DFT results

Mn2Sc2SiGe (Pmn21); DFT (r2SCAN) (remark: not the ground state); crystal density: 4.834 g/cc; ⟨dNN⟩: 2.629 Å; lattice parameter a: 3.878 Å; b lattice parameter: 6.769 Å; length of lattice vector c: 7.864 Å; mean Si–neighbor distance (9 nearest neighbors): 2.696 Å
CuPtMg4 (I422), neutral Cu monovacancy (V_{Cu}), cell size N_atoms = 48; DFT (r2SCAN); D(E) averaged from about 0.4 eV below to about 0.4 eV above EF: 0.368 states/eV per atom
ScV2 (I4/mmm); DFT (PBEsol); lowest optical phonon frequency at Γ (imaginary shown as negative): 151.8 cm⁻¹
Pd5Al3 (Pbam), Li substituting for Al (8-fold site), 1 in 12; DFT (r2SCAN); lattice parameter a: 5.367 Å; b lattice parameter: 10.50 Å; length of lattice vector c: 4.026 Å; mean distance between the dopant and its 8 nearest neighbours: 2.566 Å; relative change in volume per atom: -0.779 %
Mn2TaTi3, (101)-cut slab, ≈11-Å-thick layer, indices in the ordered crystal's lattice basis; DFT (PBEsol); net magnetization: 0.17 Bohr magnetons per atom
Al9Cu2Ag2Ni2 (P3m1), Cu-site Fe (Fe_{Cu}) (site 2 of 2), substituted fraction x = 1/6; DFT (r2SCAN); lattice parameter a: 4.159 Å; length of lattice vector c: 15.15 Å; mean distance between the dopant and its 11 nearest neighbours: 2.550 Å; relative change in volume per atom: -0.370 %
Li8O2Br3Cl (Amm2); LAK (remark: doubtful: it includes the strain energy of another functional's geometry); mixing enthalpy with respect to I4/mmm Li4OBr2 and I4/mmm Li4OCl2: 3.781 meV/atom
hexagonal Y2O3 (P-3m1); DFT (PBEsol); lattice parameter a: 3.637 Å; length of lattice vector c: 5.785 Å
Na5H4F (C2/m), (100) surface, 9.7 Å film; HISS (remark: doubtful: it includes the strain energy of another functional's geometry); surface energy: 0.75 J/m2
Rh2Co3 (R-3m), (10-11) surface, 11.2 Å film; optPBE-vdW; net magnetization: 1.27 Bohr magnetons per atom
Cd2K2F2BrCl3 (Pm); DFT (r2SCAN); E_form: -2.00 eV atom⁻¹
Cu2LuLaO6 (R32); BEEF-vdW; cell volume per atom: 11.6 Å³ per atom
Cs2SrZn2Se4 (C2/m); DFT (r2SCAN); electron effective mass: 0.25 m₀
Ir6Al2B, (111) film, about 9 Å thick (on the ordered crystal's own axes), with Ga for the outermost Al; MS-PBEl; work function: 5.31 eV
SiO2 (P6322); TASK; computed widest gap in the density of states around EF: 8.590 eV; computed energy of the lowest unoccupied state relative to the highest occupied state: 8.590 eV [lab value: SiO2 (amorphous, fused silica): band gap 9.0 eV (298 K)]
InCd2AgS4 (I-42m), In-site Al (Al_{In}), substituted fraction x = 1/5; DFT (LDA); computed widest gap in the density of states around EF: 0.512 eV; computed energy of the lowest unoccupied state relative to the highest occupied state: 0.512 eV
B2 TiRu (Pm-3m), Nb substituting for Ru, 6.25% Nb; optPBE-vdW; D(E) averaged from about 0.4 eV below to about 0.4 eV above EF: 0.438 states/eV per atom
InZnHf4C2 (P-6m2), (11-20)-oriented surface, 8.2 Å slab; DFT (r2SCAN); work function: 3.26 eV
CuInLaTlCl6 (R3); DD-RSH-CAM; threshold energy for strong absorption (10 per micrometer): 4.410 eV; R(589 nm): 11.64 %; RI at 589 nm: 2.036; k at 589 nm: 0.000; RI at 193 nm: 2.194; k at 193 nm: 0.525
MgV2Cl6 (C2/m), neutral V vacancy, 27-atom cell, from the pure elements; MACE-MPA-0+D3(BJ) (machine-learned potential) (remark: not the ground state); ΔEf: 0.05 eV
Al3As2Sb (P1), neutral As vacancy (site 1 of 4), 24-atom cell, from the pure elements; hybrid DFT (HSE06) (remark: doubtful: it includes the strain energy of another functional's geometry); ΔEf: 4.23 eV
NiNb2Si2 (Immm), neutral Nb monovacancy (V_{Nb}), cell size N_atoms = 35; hybrid DFT (HSE06); D(E) averaged from about 0.4 eV below to about 0.4 eV above EF: 0.289 states/eV per atom
Ta3B2, (101)-cut slab, thickness ≈ 9 Å, Nb substituted for the outermost Ta; HISS; D(E) averaged from about 0.2 eV below to about 0.2 eV above EF: 0.297 states/eV per atom
Mn2SrSb2 (P-3m1), Sb-site Si (Si_{Sb}), substituted fraction x = 1/12; hybrid DFT (HSE06); computed widest gap in the density of states around EF: 0.530 eV; computed energy of the lowest unoccupied state relative to the highest occupied state: 0.000 eV